Simulation summary

formula  case  functional  remark  result
the reaction CH3CH2CH2* → CH3CH2CH* + H* on Si-terminated Mo3Si(110)  -  RPBE//rev-vdW-DF2  not checked against measurements  reaction energy (each species adsorbed separately) 0.77 eV
amorphous InGaZnO₄ (quenching rate = 3 K/ps) with one O atom replaced by F  O site with bonds of 1.90 Å to Ga, 1.92 and 2.01 Å to Zn and 2.30 Å to In before substitution  r2SCAN meta-GGA  a learned potential made the glass; not checked against measurements; one site in one model  reaction energy of filling the O vacancy (negative if favourable) (from ½F2, charge 0 when empty and +1 when filled, Fermi level at the conduction band minimum) -4.54 eV; reaction energy of filling the O vacancy (negative if favourable) (from ½F2, charge +2 when empty and +1 when filled, Fermi level at the conduction band minimum) -4.03 eV